Crystal & System & Theory & Remark & Result \\
\hline
2H-MoSe2 (P63/mmc) with Si on 2.08% of the Se sites (6.7×10²⁰ cm⁻³) & bulk layered crystal, periodic array of neutral dopants, at the undoped r2SCAN+rVV10 lattice, no spin-orbit coupling & HSE06 on r²SCAN+rVV10 geometries & not checked against measurements & computed mean energy of the in-gap dopant band (VBM = 0) 1.13 eV; computed lower edge of the in-gap impurity band relative to the VBM 1.11 eV; computed in-gap impurity band maximum above the valence band edge 1.27 eV; fractional occupation of the impurity band in the band gap 0.0 %; fraction of the in-gap impurity band localized on Si 23 %; contribution of the atoms neighboring Si to the in-gap impurity band 26 % \\
diamond (Fd-3m) with Te on 3.12% of the C sites (5.5×10²¹ cm⁻³) & periodic array of neutral dopants, at the undoped r2SCAN lattice, site symmetry 3m, no spin-orbit coupling & LAK on r²SCAN geometries & not checked against measurements; another form is close in energy, and other methods may prefer it; its carriers are neither clearly free nor bound & computed mean energy of the in-gap dopant band (VBM = 0) 3.84 eV; computed lower edge of the in-gap impurity band relative to the VBM 3.15 eV; computed in-gap impurity band maximum above the valence band edge 4.14 eV; fractional occupation of the impurity band in the band gap 99 %; fraction of the in-gap impurity band localized on Te 36 %; contribution of the atoms neighboring Te to the in-gap impurity band 32 % \\
P6₃mc phase of GaN with 1.39% of its nitrogen atoms replaced by fluorine (6.1×10²⁰ cm⁻³) & periodic array of neutral dopants, undoped r2SCAN lattice, site symmetry m, no SOC & TASK on r²SCAN geometries & not checked against measurements; another form is close in energy, and other methods may prefer it & computed mean energy of the in-gap dopant band (VBM = 0) 1.45 eV; computed lower edge of the in-gap impurity band relative to the VBM 1.32 eV; computed in-gap impurity band maximum above the valence band edge 1.49 eV; fractional occupation of the impurity band in the band gap 100 %; fraction of the in-gap impurity band localized on F 8 %; contribution of the atoms neighboring F to the in-gap impurity band 43 % \\
antimony-doped α-Ga2O3 (R-3c), 6.25% Ga-site substitution, 2.6×10²¹ cm⁻³ & periodically repeated neutral dopants, lattice constants fixed at the undoped r2SCAN values, no SOC & r²SCAN & not checked against measurements & computed mean energy of the in-gap dopant band (VBM = 0) 2.68 eV; computed lower edge of the in-gap impurity band relative to the VBM 2.21 eV; computed in-gap impurity band maximum above the valence band edge 2.75 eV; fractional occupation of the impurity band in the band gap 100 %; fraction of the in-gap impurity band localized on Sb 34 %; contribution of the atoms neighboring Sb to the in-gap impurity band 53 % \\
F-substituted GaN (P63mc, N-site dopant fraction 6.25%, dopant concentration 2.7×10²¹ cm⁻³) & periodic array of neutral dopants, undoped r2SCAN lattice, site symmetry m, no SOC & r²SCAN & not checked against measurements; another form is close in energy, and other methods may prefer it & computed mean energy of the in-gap dopant band (VBM = 0) 1.39 eV; computed lower edge of the in-gap impurity band relative to the VBM 0.51 eV; computed in-gap impurity band maximum above the valence band edge 1.80 eV; fractional occupation of the impurity band in the band gap 100 %; fraction of the in-gap impurity band localized on F 11 %; contribution of the atoms neighboring F to the in-gap impurity band 45 % \\
2H-phase WS2 (P63/mmc) with 4.17% Sn-for-W substitution (dopant concentration 7.7×10²⁰ cm⁻³) & bulk layered compound, periodic impurities in the neutral charge state, lattice vectors from r2SCAN+rVV10 before doping, SOC off & HSE06 on r²SCAN+rVV10 geometries & not checked against measurements; its carriers are neither clearly free nor bound; the valence band edge is ill-defined & computed mean energy of the in-gap dopant band (VBM = 0) 0.22 eV; computed lower edge of the in-gap impurity band relative to the VBM 0.00 eV; computed in-gap impurity band maximum above the valence band edge 0.29 eV; fractional occupation of the impurity band in the band gap 14 %; fraction of the in-gap impurity band localized on Sn 4 %; contribution of the atoms neighboring Sn to the in-gap impurity band 7 % \\
Bi-doped In2O3 (Ia-3, 4.8×10²⁰ cm⁻³, 1.56% of In sites substituted) & dopants: neutral and periodic, site neighbors: 6 O, lattice: undoped r2SCAN, site symmetry: -3, SOC: off & r²SCAN & not checked against measurements; another form is close in energy, and other methods may prefer it & computed mean energy of the in-gap dopant band (VBM = 0) 0.96 eV; computed lower edge of the in-gap impurity band relative to the VBM 0.84 eV; computed in-gap impurity band maximum above the valence band edge 0.98 eV; fractional occupation of the impurity band in the band gap 100 %; fraction of the in-gap impurity band localized on Bi 24 %; contribution of the atoms neighboring Bi to the in-gap impurity band 58 % \\
2H-phase MoS2 (P63/mmc) with 2.08% Ge-for-S substitution (dopant concentration 7.7×10²⁰ cm⁻³) & bulk layered compound, periodic impurities in the neutral charge state, lattice vectors from r2SCAN+rVV10 before doping, SOC off & LAK on r²SCAN+rVV10 geometries & not checked against measurements; the valence band edge is ill-defined & computed mean energy of the in-gap dopant band (VBM = 0) 0.12 eV; computed lower edge of the in-gap impurity band relative to the VBM 0.04 eV; computed in-gap impurity band maximum above the valence band edge 0.31 eV; fractional occupation of the impurity band in the band gap 0.0 %; fraction of the in-gap impurity band localized on Ge 24 %; contribution of the atoms neighboring Ge to the in-gap impurity band 23 % \\
B-doped In2O3 (Ia-3, 9.5×10²⁰ cm⁻³, 3.12% of In sites substituted) & dopants: neutral and periodic, site neighbors: 6 O, lattice: undoped r2SCAN, site symmetry: 1, SOC: off & LAK on r²SCAN geometries & not checked against measurements; another form is close in energy, and other methods may prefer it & computed mean energy of the in-gap dopant band (VBM = 0) 0.23 eV; computed lower edge of the in-gap impurity band relative to the VBM 0.05 eV; computed in-gap impurity band maximum above the valence band edge 0.39 eV; fractional occupation of the impurity band in the band gap 100 %; fraction of the in-gap impurity band localized on B 0.0 %; contribution of the atoms neighboring B to the in-gap impurity band 51 % \\